crystal	space group	system	method	remark	result
LaIrPdGa<sub>2</sub>	P4/nmm	-	DFT-r2SCAN	-	mean density of states in a window of roughly ±0.4 eV centred on E<sub>F</sub> 0.680 states/eV per atom
Hf<sub>2</sub>Ir<sub>5</sub>Pt	Pbam	neutral hydrogen interstitial (H<sub>i</sub>), calculated in a cell of 32 atoms	vdW-DF-cx	-	mean density of states in a window of roughly ±0.4 eV centred on E<sub>F</sub> 0.542 states/eV per atom
Ta<sub>3</sub>Bi<sub>2</sub>S<sub>6</sub>	P6<sub>3</sub>/mcm	-	HSE12	-	mean density of states in a window of roughly ±0.4 eV centred on E<sub>F</sub> 0.280 states/eV per atom
Hf<sub>3</sub>Ta<sub>2</sub>NbC<sub>6</sub>	P-1	neutral carbon self-interstitial (C<sub>i</sub>), calculated in a cell of 24 atoms	r2SCAN+rVV10	-	mean density of states in a window of roughly ±0.4 eV centred on E<sub>F</sub> 0.230 states/eV per atom
TiCo4Cu	F-43m	neutral Co-on-Ti antisite, 24-atom cell	r2SCAN+rVV10	doubtful	mean density of states in a window of roughly ±0.4 eV centred on E<sub>F</sub> 0.894 states/eV per atom; spin polarisation in the vicinity of the Fermi level -57.56 %; total magnetization of the cell 26.06 μB; maximum local spin moment 2.065 μB
Ca2Ag4ZnAl3	P-4m2	Pb substituting for Ag (site 3 of 3), 1 in 16	DFT-HSE06	-	mean density of states in a window of roughly ±0.4 eV centred on E<sub>F</sub> 0.404 states/eV per atom
Ti2IrNiCu2Al2	P-4m2	-	DFT-HSE06	-	mean density of states in a window of roughly ±0.4 eV centred on E<sub>F</sub> 0.433 states/eV per atom
YB<sub>6</sub>	Pm-3m	tellurium at the boron position (TeB), substitution level 1/24	DFT-PBEsol	-	mean density of states in a window of roughly ±0.4 eV centred on E<sub>F</sub> 0.160 states/eV per atom
Ni<sub>3</sub>In	P6<sub>3</sub>/mmc	-	DFT-HSE06	-	mean density of states in a window of roughly ±0.4 eV centred on E<sub>F</sub> 0.328 states/eV per atom; spin polarisation in the vicinity of the Fermi level -27.78 %; maximum local spin moment 0.738 μB
Ni<sub>2</sub>PTe<sub>2</sub>	P6<sub>3</sub>/mmc	platinum at the nickel position (PtNi), substitution level 1/12	r2SCAN+rVV10	-	mean density of states in a window of roughly ±0.4 eV centred on E<sub>F</sub> 0.516 states/eV per atom
YCo<sub>2</sub>P<sub>2</sub>	P-3m1	carbon at the phosphorus position (CP), substitution level 1/12	DFT-HSE06	-	mean density of states in a window of roughly ±0.4 eV centred on E<sub>F</sub> 0.426 states/eV per atom
NbGe<sub>2</sub>	P3<sub>2</sub>12	bismuth at the germanium position (BiGe), substitution level 1/18	r2SCAN+rVV10	-	mean density of states in a window of roughly ±0.4 eV centred on E<sub>F</sub> 0.341 states/eV per atom